{"compound": "gas-phase reaction Hf(OMe)3(SH) → Hf(OMe)3 + SH", "method": "PBE0-D3(BJ)", "Hf-S bond distance to the departing ligand in the reactant complex [Å]": 2.470, "Wiberg-Mayer bond order to the leaving group (total)": 0.93, "relaxed bond force constant k_relaxed for the bond that dissociates [N/m]": 176, "Bader fragment charge of the leaving ligand before dissociation [e]": -0.64, "D_e (frozen fragment geometries) [kJ/mol]": 417}